Simulation summary

Si(111), with one OH on each top Si atom, reaction O-H* + Ti(NMe2)4 → O-Ti(NMe2)3* + HNMe2 (first ligand exchange), cell area 1.15 nm² / r2SCAN+rVV10 / ΔE_ZPE for reactant adsorption before reaction 0.00 eV / ΔZPVE from isolated reactants to isolated products 0.04 eV
adsorbate-free GaP(110), etch step *GaBr + HBr(g) → *GaBr-Br + H (on 1 P), where Br is shared with Ga (HBr splitting its H-Br bond; once the site has reacted with 1 HBr), 1.25 nm² supercell / r2SCAN+rVV10 / zero-point vibrational energy correction to the adsorption energy before reaction 0.02 eV